Computed values

When SrMnFe3O7 in C2 is calculated with DFT-HSE06, the theoretical minimum direct band gap is 2.98 eV and the density ρ is 4.56 g/cm3.

When orthorhombic Cd2CoO4 in No. 70 is calculated with DFT-HSE06, the theoretical minimum direct band gap is 2.51 eV.

We ran r²SCAN+U on monoclinic NiPd2O5 in No. 12 and found that its theoretical minimum direct band gap is 1.00 eV.

When Ge2ON2 in Pnma is calculated with DFT-HSE06, the theoretical minimum direct band gap is 2.53 eV and the theoretical Eg (with SOC) is 2.38 eV.